DFT results

Compound & Symmetry & Functional & Volume [Å³/atom] \\
\hline
RhMoO5 & Pmma & r2SCAN & 11.3 \\